Calculated properties

Q: What does r2SCAN+rVV10 give for PbEu3Te4 in Pmmm, No. 47 (remark: the magnetic order is undecided)?
A: The magnetic moment per atom is 2.62 μ_B/atom.

Q: What does r2SCAN+U give for CoSi2O5 in Pc, No. 7 (remark: the magnetic order is undecided)?
A: The magnetic moment per atom is 0.00 μ_B/atom.

Task: estimate the r2SCAN+rVV10 result for Cs2MgHgF6 in P-3m1.
Answer: heat of formation -2.85 eV atom⁻¹

Task: estimate the r2SCAN+U+rVV10 result for Sr2CoO3Br in P21/m, No. 11.
Answer: volume 16.5 Å3/atom

Q: What does the learned potential PET-OMATPES, at its own relaxed structure and not DFT's give for NbV4C4 in I4/m, No. 87?
A: The volume V after geometry optimisation with a machine-learned force field is 10.43 Å3/atom, the formation energy from a machine learning potential at its own optimized geometries is -0.563 eV atom⁻¹ and the energy relative to competing phases from a machine-learning potential at its own optimized geometries is 50 meV/atom.

Task: estimate the r²SCAN result for CuMnF5 in C2/c, No. 15.
Answer: maximum atomic magnetic moment μ_max 3.15 μB, magnetisation μ0M 0.40 T, absolute spin polarisation at the Fermi level 100 % and E(lowest non-FM order) − E(FM) -70.3 meV per magnetic atom

Q: What does HSE give for scheelite lithium lutetium fluoride?
A: The calculated bandgap energy is 9.96 eV.
As measured, it has a band gap of 10.4 eV (scheelite, single crystal).

Q: What does r2SCAN+rVV10 give for cesium copper trichloride (CsCuCl3) in R-3, No. 148?
A: The density is 2.58 g cm⁻³, the formation energy with respect to competing phases is 105 meV/atom and the atomization energy per atom is 3.14 eV atom⁻¹.